Mo₂VTe₄ (P-1), on the lattice of Ti2VTe4 by DFT (PBEsol) => DOS within ~0.4 eV of EF 0.797 states/eV per atom, highest spin moment of any atom 1.973 μB
In₆N₂P₃Sb (Pm) by DFT (LDA) => DOS within ~0.4 eV of EF 0.113 states/eV per atom
FeRuO₄ (Imm2) by DFT (PBEsol) => DOS within ~0.4 eV of EF 0.707 states/eV per atom, highest spin moment of any atom 1.232 μB
WNbSeTe₃ (P3m1), +2.25% shear strain between [1-100] and [11-20] by vdW-DF-cx => DOS within ~0.4 eV of EF 0.502 states/eV per atom
ordered Co₂Si₀.₅Ge₀.₅ (Pmn2₁), on the lattice of Ru4SiGe by DFT (PBEsol) => DOS within ~0.4 eV of EF 1.260 states/eV per atom, DOS spin polarization near EF -49.01 %, highest spin moment of any atom 1.073 μB
Cu₁₂Zn₃Sn (P4/mmm) by DFT (PBEsol) => DOS within ~0.4 eV of EF 0.288 states/eV per atom
Ba₄Cu₂Au (P-1), C2/m order by r²SCAN+D4 => DOS within ~0.4 eV of EF 0.769 states/eV per atom
Rh6PdCu (C2/m), -0.75% biaxial strain in the (001) plane by hybrid DFT (HSE06) => DOS within ~0.4 eV of EF 0.865 states/eV per atom
La₂AsSe (Pmmn) by HISS => DOS within ~0.4 eV of EF 0.325 states/eV per atom
Sc₆Ru₄CuAu (I4/mmm) by DFT (PBEsol) => DOS within ~0.4 eV of EF 0.492 states/eV per atom
Hf2Ir2Co2InGa (P-4m2), P-4m2 order with 67% unlike pairs by DFT (PBEsol) => DOS within ~0.4 eV of EF 0.625 states/eV per atom, energy relative to the P-4m2 ordering with 100% unlike pairs 52.15 meV/atom
ordered Hf₀.₅Ti₀.₅Au₄Zn₃ (Cmmm), +2.4% uniaxial strain along [100] by DFT (PBEsol) => DOS within ~0.4 eV of EF 0.441 states/eV per atom, E_strained − E_unstrained 1.647 meV/atom, longitudinal stress in uniaxial tension (+) or compression (−) 1.203 GPa
paramontroseite vanadium dioxide by DFT (LDA) => DOS within ~0.4 eV of EF 0.609 states/eV per atom, DOS spin polarization near EF 64.88 %, highest spin moment of any atom 0.980 μB
VO (vanadium monoxide) (F-43m) by N12 (remark: not the ground state) => DOS within ~0.4 eV of EF 0.992 states/eV per atom, DOS spin polarization near EF 55.46 %, highest spin moment of any atom 1.643 μB
Hf₃Co₂Ni₂Si₅ (Pmm2) by hybrid DFT (HSE06) => DOS within ~0.4 eV of EF 0.355 states/eV per atom
Hf2ZrGeSe8 (Cmmm) by DFT (r2SCAN) => DOS within ~0.4 eV of EF 0.374 states/eV per atom
picotpaulite (Fe₂TlS₃) by DFT (PBEsol) => DOS within ~0.4 eV of EF 0.589 states/eV per atom
ordered Ag₅AuAl₀.₅In₁.₅ (Pmmm) by DFT (r2SCAN) (remark: doubtful) => DOS within ~0.4 eV of EF 0.334 states/eV per atom
Co₈Fe₄AlSi₃ (Pm-3m), -1.5% biaxial strain in the (001) plane by DFT (r2SCAN) => DOS within ~0.4 eV of EF 0.280 states/eV per atom, DOS spin polarization near EF 11.00 %, highest spin moment of any atom 3.043 μB
Ba₂YFe₃O₈ (P4/mmm), -0.75% biaxial strain in the (100) plane by DFT (PBEsol) => DOS within ~0.4 eV of EF 0.407 states/eV per atom, DOS spin polarization near EF -54.36 %, highest spin moment of any atom 3.178 μB [measured: unstrained Ba2YFe3O8 (P4/mmm): ordered moment 3.8 μB (for Fe, 10 K, neutron diffraction)]
ordered Zr₀.₅Ti₁.₅CoNiGe₂ (Pm), at 6 GPa by DFT (r2SCAN) => DOS within ~0.4 eV of EF 0.671 states/eV per atom
MnCuCo4Sn2 (P4/mmm) by DFT (PBEsol) => DOS within ~0.4 eV of EF 0.982 states/eV per atom, DOS spin polarization near EF -18.60 %, highest spin moment of any atom 3.019 μB
WSi₂ (tungsten disilicide) (Pnma), +1.6% biaxial strain in the (001) plane by rev-vdW-DF2 => DOS within ~0.4 eV of EF 0.104 states/eV per atom
MgPd₄O₈ (R-3m) by DFT (r2SCAN) (remark: doubtful: the cells may differ in a second way, such as a distortion that only some of them made, so their differences needn't come from the stated change) => DOS within ~0.4 eV of EF 0.610 states/eV per atom